Simulation summary

r²SCAN ΔSCF on r²SCAN+rVV10 geometries predicts that an F atom (bonded to Si of the surface; F-surface Si 1.61 Å) of reacted XeF2 (split into Xe (with no bond to the surface) and 2 × F (on Si)) on p(2×2) asymmetric-dimer phase of clean Si0.5Ge0.5(100) (coverage 0.82 per nm²) (remark: not checked against measurements; one random arrangement of the alloy; other products may be lower) has a F 1s binding energy minus that of F bonded to Xe in gaseous XeF2 of -0.95 eV, an initial-state contribution to the fluorine 1s chemical shift from fluorine bonded to xenon in XeF2 vapour of 0.43 eV and a final-state relaxation contribution to the F 1s chemical shift from fluorine bonded to xenon in the free XeF2 molecule of -1.38 eV. PBEsol predicts that Sn diffusion along the coincidence interface of Mo(001) with TiN(001) (matched at 8:9 surface cells, rotated by 45°, TiN strained by -0.7% and -0.7%) (remark: the same calculation in r2SCAN missed its lab check; an idealized interface) has a migration barrier of the Sn_Mo–V_Mo complex in the [010] direction of 2.41 eV, a migration barrier of the Sn_Mo–V_Mo complex in the [-100] direction of 2.41 eV, a barrier to tin migration by an interstitial or interstitialcy mechanism along [010] of 2.28 eV and a barrier to tin migration by an interstitial or interstitialcy mechanism along [-100] of 2.28 eV. r²SCAN+rVV10 gives a gain peak (mostly the antisymmetric deformation of CH3 bonded to C) in the infrared difference spectrum (after less before, reacting groups only, field normal to the surface, 20 cm-1 line width) of the step O-H* + SiMe3(NEt2) → O-SiMe2(NEt2)* + CH4 on SiO2(101) (α-cristobalite, 4.9 single silanols/nm²) (1.6 nm² cell) (remark: such values missed their lab check in r2SCAN+rVV10; the product may have lower forms) a ν̃_harm of 1474 1/cm. HSE06 gives the Si_{Al}–Li_{Al} complex in 2H-AlN (charge 0, spin 1/2, about C1 symmetry, nucleus: Al with 4 N at 1.87 to 1.91 Å, 1.89 Å from the atom with the most spin, the higher in isotropic coupling's size of 2 such) (remark: the isotropic part lacks core polarization) an isotropic hyperfine parameter a for ²⁷Al of -26.6 MHz and a ²⁷Al anisotropic hyperfine constant b (A∥ = a + 2b) of 1.00 MHz. r2SCAN predicts that a Mo_{i} center in rhombohedral TiBaO3 (remark: the spin is unsure; a lower state may be missing; the guest may have taken a host atom's site) has a Mo local moment for q = +3 (PAW sphere) of 1.34 Bohr magnetons. r²SCAN with a full core hole gives an O atom (of a hydroxyl; neighbours Zn at 1.98 Å (which has 4 O), In at 2.15 Å (5 O), Zn at 2.20 Å (4 O); H at 1.004 Å; 1.0 Å from the defect) at interstitial H (charge +1; as a hydroxyl; nearest metals Zn at 2.5 Å, Zn at 2.5 Å, In at 2.6 Å, Zn at 2.9 Å and Zn at 2.9 Å) in amorphous InZnO_x (In/Zn = 1/1) (1 eV broadening, energy scale calibrated to ZnO's measured peak) (remark: not checked against measurements; a learned potential made the glass) an oxygen K-shell absorption cross-section σ at the spectrum's only peak of 1.57 Mb. PBE0-D3(BJ)//ωB97X-D3(BJ) predicts that an intermediate of the gas-phase oxidative addition Rh(EtCp) + GeH4 → RhH(EtCp)(GeH3) (triplet, with both the old and the new bonds) (remark: not checked against measurements) has a relative enthalpy ΔH at 298 K (isolated reactants taken as zero) of -123.9 kJ mol⁻¹. rev-vdW-DF2 gives the band of the C-C stretch of CH3 bonded to C (the lower in wavenumber of 2 such; one mode per cell) at the reacting site after the step AsH2C(CH3)3(g) → AsHC(CH3)3* + H* (at two bonded surface atoms (bare Al and bare As)) on clean AlAs(110) (1.4 nm² cell) (remark: not checked against measurements; the product may have lower forms) a per-cell infrared absorption intensity for light polarized normal to the surface of 0.7 km/mol. PBEsol on HSE06 geometries gives the Y_{La}–Y_{La} complex in hexagonal La2O3 (No. 164) (charge +1, spin 1/2, about Cs symmetry, nucleus: La with 7 O at 2.36 to 2.69 Å, 2.64 Å from the atom with the most spin) (remark: the isotropic part lacks core polarization) a ¹³⁹La isotropic hyperfine coupling constant of -11.3 MHz and an anisotropic ¹³⁹La hyperfine coupling constant b (A∥ = a + 2b) of -0.89 MHz. r²SCAN+rVV10 predicts that 4H-SiC(0001), with one H on each top Si atom, after replacing 9.2 H per nm² by I (0.98 nm² cell) (remark: a rebuilt layer, which a real surface needn't reach; on the hexagonally stacked one of this polytype's two terraces) has an avg. Bader partial charge, added I on 1 Si of -0.52 e and a d(I-Si), mean for added I bonded to 1 Si of 2.488 Å. a mean-field microkinetic model on rev-vdW-DF2 (worse than guessing on published processes) gives thermal ALD of RuSi on Ru/Si-terminated CsCl-type RuSi(110) from Ru(Me-amd)2(CO)2, then SiH3N(CH3)2 (doses: 10 Pa for 2 s then 100 Pa for 10 s, with 5 s purges, Me-amd: N,N'-dimethylacetamidinate) (remark: this model missed its lab check; growth from the precursor alone may be false; the model has no sink for the precursor's carbon, so any that stays limits growth; self-limited growth, off the film's composition, with solid C favoured) a net GPC (Ru, 400 °C) of 2.0 atoms/nm² and a net GPC (Si, 400 °C) of 3.0 atoms/nm². transition-state theory with Eckart tunneling on ωB97M-V//ωB97X-D3(BJ) predicts that the oxidative addition IrH(CO)3(g) + HI(g) → IrH2I(CO)3(g) (remark: this method missed its lab check on rates; overstated, as the saddle lies below the reactants; may be far slower at low pressure) has a log10 of the reaction efficiency k/k_coll at 100 °C in the high-pressure limit of -1.7, a log10 of the reaction efficiency k/k_coll at 200 °C in the high-pressure limit of -2.2, a log10 of the reaction efficiency k/k_coll at 300 °C in the high-pressure limit of -2.5 and a log10 of the reaction efficiency k/k_coll at 400 °C in the high-pressure limit of -2.7. r²SCAN ΔSCF on r²SCAN+rVV10 geometries predicts that a C atom (bonded to 2 H, N and C; one of 4 alike) of intact adsorbed Hf(NEtMe)4 on pristine MgO(100) (coverage 0.71 per nm²) (remark: its lab check passed, but had no case like this) has a BE(C 1s) relative to E_vac of the surface prior to adsorption (single-line experimental calibration) of 290.10 eV. DD-PBE0 on HSE06 geometries gives the O_{i}–W_{Hf} complex in ZrHfO4 (No. 7) (polar orthorhombic phase, Hf and Zr in alternate (001) planes, charge -1, spin 1/2, about C1 symmetry, nucleus: W with 7 O at 1.85 to 2.24 Å, part of the defect and with the most spin) (remark: transition-metal guests' couplings missed their lab check; the orbital term is left out, and may be large; the isotropic part lacks core polarization) an axial hyperfine parameter b for ¹⁸³W (with A∥ = a + 2b) of -34.4 MHz. PBEsol + harmonic transition-state theory on rescaled r²SCAN geometries and vibrations gives chlorine diffusing interstitially in RhSi (No. 62) (at rest Cl takes a site of Si and pushes that atom out, in the slowest direction, along [100]) (remark: not checked against measurements; the small cell strains the saddle, raising its energy; the barrier for three-dimensional diffusion is at rougher settings; one hop wasn't confirmed by a DFT saddle, so a barrier may be higher; most of the impurity would be trapped at vacancies, so a measured diffusivity would be lower) a log₁₀ D (D in m²/s) at 100 °C of -28.0, a log₁₀ D (D in m²/s) at 400 °C of -18.4, a log₁₀ D (D in m²/s) at 800 °C of -14.0, an activation energy for diffusion from the Arrhenius slope at 400 °C of 1.59 eV and a common logarithm of the diffusion frequency factor D₀ in m²/s at 400 °C of -6.5. r²SCAN+rVV10//rev-vdW-DF2 predicts that the reaction Rh(cod)(Cp)* → Rh(cyclo[CCH2CH2CHCHCH2CH2CH])(Cp)* + H* on Rh(211) precovered with 11.2 H per nm² (1.78 nm² cell, cod: 1,5-cyclooctadiene) (remark: the same calculation in rev-vdW-DF2 missed its lab check on clean surfaces' barriers; an adsorbate's ring lies on the surface, and has nearly left its metal; the barrier may be too high, as the path starts above the reactants' lowest state; the slab's lower magnetic state isn't used) has an activation energy from the adsorbed reactant of 0.97 eV. HSE06 gives interstitial Pd in theta-Al2O3 (C2/m) (in the lowest form on its migration path) (remark: a rival form or path lies close; not checked against measurements) a minimum principal component of the elastic dipole tensor, charge state +2, Fermi level at the valence band maximum (positive for expansion) of 2.3 eV, an elastic dipole P_mid (intermediate eigenvalue, positive for outward expansion of the crystal), charge +2, E_F = VBM of 20.3 eV and a maximum eigenvalue of the elastic dipole tensor P_ij for q = +2 and E_F = E_VBM (positive = expansive) of 35.0 eV. r2SCAN gives Pt migration by the interstitial mechanism in HfSiO4 (I41/amd) (path: the lowest for long-range travel along one line, charge 0) (remark: not checked against measurements) a diffusion barrier at -1.5% volume change under isotropic (hydrostatic) strain of 0.854 eV, a diffusion barrier at +1.5% volume change under isotropic (hydrostatic) strain of 0.767 eV, a migration energy at -2% biaxial strain in the (001) plane of 0.926 eV, a migration energy at +2% biaxial strain in the (001) plane of 0.643 eV, a migration energy at -1% strain under uniaxial stress along [100], most favorable orientation of 0.898 eV and a migration energy at +1% strain under uniaxial stress along [100], most favorable orientation of 0.816 eV. r2SCAN predicts that a single-layer NbOI2 sheet with the NbOI2-type lattice (at +2% strain along the halogen-bridged axis with the other axis held, uniform polarization reversal at fixed lattice) (remark: not checked against measurements) has a polarization reversal barrier of 22.84 meV per 8-atom cell. PBEsol predicts that the band of the antisymmetric Si-Cl stretch of Cl bonded to Si (mixed with the bend of GeH bonded to three Ge; 2 modes per cell) at the reacting site after the step SiH2Cl2(g) → SiHCl2* + H* (at the two atoms of one dimer (bare Ge and bare Ge)) on bare Ge(001)-2×1 (2.6 nm² cell) (remark: not checked against measurements; the product may have lower forms; rough, from few k-points) has an I_IR per cell (in-plane, x + y) of 810 km/mol. HSE06 on r²SCAN geometries predicts that an O atom (bonded to 1 In, 1 Ga and 1 Zn; 3.26 Å from the defect) at interstitial H (charge -1; as a hydroxyl; nearest metals Zn at 2.4 Å, Zn at 2.5 Å, Ga at 2.9 Å, Ga at 3.2 Å and In at 3.3 Å) in amorphous phase of In-Ga-Zn-O with 3:1:2 cation stoichiometry (remark: such values missed their lab check; a learned potential made the glass; it may ionize in a larger cell; metals trap two of the electrons, and in HSE06 such forms are almost never as stable as charge +1; includes a lasting rearrangement of the glass) has a ¹⁷O quadrupole coupling constant (C_Q) of 5.20 MHz. r2SCAN gives an O atom (bonded to 2 Ga and 2 Zn; 2.60 Å from the defect) at an O vacancy with one H 2.2 Å away (charge -1; as H on metal; the missing O was bonded to 1 Ga and 3 Zn; the metals nearest to the vacant site are Zn at 1.5 Å, Zn at 1.9 Å, Zn at 2.1 Å, Ga at 2.3 Å and Ga at 3.4 Å) in amorphous GaZnO_x (Ga/Zn = 1/1) (remark: such values missed their lab check; a learned potential made the glass; the structure isn't a minimum in HSE06; metals trap two of the electrons) a ¹⁷O quadrupole coupling constant (C_Q) of -2.36 MHz and an asymmetry parameter of the nuclear quadrupole interaction of 0.83. DD-r²SCAN predicts that vanadium in an interstitial position complexed with substitutional gold in diamond cubic Si (net spin 1 μB at charge +1 and 2 μB at charge 0) (remark: may be a broken-symmetry spin state; from an extrapolated curve; such barriers missed their lab check, and real ones can be far lower) has a classical hole capture barrier at charge 0 from the configuration coordinate diagram of 0.34 eV. r2SCAN gives a single Cl atom inserted into amorphous W2C (in one cell, at the most stable site, with nearby atoms W 2.38, W 2.44, W 2.47, W 2.82, W 3.04, W 3.04 Å away) (remark: a most stable site has a host atom moved to another place, and a lower one may have been missed; a learned potential made the glass) a vibrational frequency ν_min of Cl (lowest of 3 modes, fixed host) of 227 1/cm, a frequency of the second-lowest of the three chlorine vibrational modes with the host held fixed of 254 1/cm and a vibrational frequency ν_max of Cl (highest of 3 modes, fixed host) of 352 1/cm.